DFT results

The (10-10) surface of Fe3Al2Si (space group P63/mmc) (4.1 Å thick) was studied in DFT (PBEsol), where its D(E) averaged from about 0.2 eV below to about 0.2 eV above EF equals 1.063 states/eV per atom, its electron spin polarization in an energy window around EF equals -46.29 % and its largest single-site spin moment (m_max) equals 2.283 Bohr magnetons.
Within r2SCAN-L, the (110) surface of ScPdNiGa (space group F-43m) (10.9 Å film) is found to have a D(E) averaged from about 0.2 eV below to about 0.2 eV above EF of 0.631 states/eV per atom.
Ag substituting for Mn in B2 NiMn (space group Pm-3m) (1 in 16) was studied in DFT (r2SCAN), where its substitutional energy equals 1.14 eV.
The (11-20) surface of La4N2O (space group R-3m) (5.4 Å thick) was studied in DFT (PBEsol), where its calculated band-gap energy equals 0.00 eV.